When LuLiRb2Br6 in #225 is calculated with r²SCAN+SOC, the valence split off energy is 0.28 eV.